First-principles data

Formula & Space group & Method & Remark & Result \\
\hline
BiGaTi2S6 & P2_1/m & DFT-r2SCAN & - & net spin moment 0.20 μ_B/atom \\
Sr2OIF & Cmme & r²SCAN+rVV10 & - & energy above hull (E_hull) 13 meV atom⁻¹; atomisation energy per atom 4.92 eV atom⁻¹; crystal density 4.62 g/cm^3; SOC-corrected formation energy -3.104 eV atom⁻¹ \\
Cu2PtSe4 & Imma & DFT-r2SCAN & - & small-sphere absorption in water over the 400–700 nm range 20 μm²/μm³; small-sphere absorption in water over the 700–1350 nm range 6.5 μm²/μm³ \\
La6AuAl2 & P-62m & DFT-r2SCAN & - & free-carrier plasma frequency 2.34 eV; rms Fermi velocity ⟨v_F²⟩^(1/2) 2.29 ×10⁵ m/s; ρλ 23.9 ×10⁻¹⁶ Ω m²; ħω_p,min 1.90 eV; maximum plasma energy ħω_p 3.03 eV; ρ × λ (best axis) 16.2 ×10⁻¹⁶ Ω m² \\
Na3DyTm2Te6 & C2/m & r²SCAN+rVV10 & 4f levels left out & energy above hull (E_hull) 0.0 meV atom⁻¹; crystal density 6.06 g/cm^3; SOC-corrected formation energy -1.538 eV atom⁻¹ \\
Sc2CoAgGa4 & Amm2 & DFT-r2SCAN & - & distance between the nearest cobalt and gallium atoms 2.45 Å; nearest-neighbour Ga–Ga distance 2.47 Å; distance between the nearest silver and gallium atoms 2.58 Å; distance between the nearest scandium and cobalt atoms 2.70 Å; distance between the nearest scandium and silver atoms 2.80 Å \\
LaAgAs & P63/mmc & DFT-r2SCAN & - & arsenic 4s occupation number per atom 1.6; As 4s-band center vs. E_F (occupied states) -11.72 eV; arsenic 4p occupation number per atom 3.9; As 4p-band center vs. E_F (occupied states) -3.38 eV \\
KNaRuO4 & P2_1/m & DFT-r2SCAN & - & conduction-band density-of-states effective mass 16 m_0; CB effective density of states at 300 K 1.6e+21 per cm³; energy of the next same-spin conduction band above the lowest conduction band 0.00 eV; hole DOS mass m_dh 21 m_0; 300 K effective density of valence-band states N_V 2.4e+21 per cm³; valence-band separation E_v1 − E_v2 within the VBM spin channel 0.05 eV \\
KYCu2Sb2 & P-3m1 & r²SCAN+rVV10 & - & imaginary part of the dielectric constant due to interband transitions at 0.5 eV 1.3; imaginary part of the dielectric constant due to interband transitions at 0.75 eV 0.23; imaginary part of the dielectric constant due to interband transitions at 1 eV 0.94; imaginary part of the dielectric constant due to interband transitions at 1.25 eV 2.9; imaginary part of the dielectric constant due to interband transitions at 1.5 eV 5.5; imaginary part of the dielectric constant due to interband transitions at 2 eV 15 \\
K2NpZr2S6 & C2/m & r²SCAN+rVV10 & - & ⟨q_Bader⟩(K) 0.82 e; ⟨q_Bader⟩(Np) 1.85 e; ⟨q_Bader⟩(Zr) 2.09 e; ⟨q_Bader⟩(S) -1.28 e \\
Zr2TiPd3 & Cmmm & DFT-r2SCAN & - & magnetic moment at the Zr site 0.31 μ_B; magnetic moment at the Ti site 0.16 μ_B \\
Sc6MnP2 & P-62m & DFT-r2SCAN & - & V_zz(Mn) 1.18 ×10²¹ V/m²; EFG asymmetry parameter η at the Mn site 0.00; modulus of the manganese nuclear quadrupole coupling e²Qq/h 9.45 MHz; maximum manganese nuclear quadrupole resonance (NQR) frequency 2.84 MHz; V_zz(P) 1.03 ×10²¹ V/m²; EFG asymmetry parameter η at the P site 0.00 \\
Ra2MgB6O12 & R-3 & DFT-r2SCAN & - & CBM effective mass 0.47 m_0 \\
YGeBi & Cmcm & r²SCAN+rVV10 & - & average Bader volume of Y 17.1 Å3; average Bader volume of Ge 28.0 Å3; average Bader volume of Bi 30.8 Å3 \\
KNa4F5 & C2/m & DFT-r2SCAN & - & volume per atom 13.5 Å^3/atom \\
InTiF4 & C2/c & r²SCAN+U & - & hole effective mass along b 4.2 m_0; m_h at 3° to [001] 4.5 m_0; m_h* (3° from a*) 40 m_0 \\
Li3Pd4Ga2 & P-3m1 & DFT-r2SCAN & - & CIELAB lightness L* 85; CIELAB a* 0.00; b* (CIELAB color) 13; CIELAB chroma 13 \\
Lu3Cu3Ga8 & Immm & DFT-r2SCAN & - & lutetium 5d occupation number per atom 2.3; Lu 5d-band center vs. E_F (occupied states) -3.14 eV; lutetium 4f occupation number per atom 14; Lu 4f-band center vs. E_F (occupied states) -5.43 eV; copper 3d occupation number per atom 9.7; Cu 3d-band center vs. E_F (occupied states) -3.76 eV \\
LaNiAl11 & C2/m & DFT-r2SCAN & - & imaginary part of the dielectric constant due to interband transitions at 3 eV 15; imaginary part of the dielectric constant due to interband transitions at 5 eV 4.9 \\
Na2Lu(CO3)2F & C2/c & DFT-r2SCAN & - & V_zz(Lu) 5.85 ×10²¹ V/m²; EFG asymmetry parameter η at the Lu site 0.90; modulus of the lutetium nuclear quadrupole coupling e²Qq/h 493 MHz; maximum lutetium nuclear quadrupole resonance (NQR) frequency 96.6 MHz; V_zz(F) -3.88 ×10²¹ V/m²; EFG asymmetry parameter η at the F site 0.31 \\
La2AgCuO2Se2 & P-4m2 & DFT-HSE06 & - & calculated energy gap 2.36 eV \\
Mg3Pd2Zn2Ga4 & P-3m1 & DFT-r2SCAN & - & small-sphere absorption in water over the 400–700 nm range 14 μm²/μm³; small-sphere absorption in water over the 700–1350 nm range 3.2 μm²/μm³ \\
Ga8BiAs7 & F-43m & r²SCAN shifted to the HSE06 gap & - & refractive index in the long-wavelength limit 3.52; electronic contribution to the dielectric constant 12.4; refractive index n (λ = 589 nm) 4.14; photon energy hν at the 1 per micron onset of direct absorption 0.64 eV; calculated absorption onset energy minus bandgap 0.06 eV; photon energy hν at the 10 per micron onset of direct absorption 2.13 eV \\
Y8IrIn3 & P6_3mc & DFT-r2SCAN & - & free-carrier plasma frequency 0.33 eV; rms Fermi velocity ⟨v_F²⟩^(1/2) 1.73 ×10⁵ m/s; ρλ 853 ×10⁻¹⁶ Ω m²; ħω_p,min 0.27 eV; maximum plasma energy ħω_p 0.36 eV; ρ × λ (best axis) 780 ×10⁻¹⁶ Ω m² \\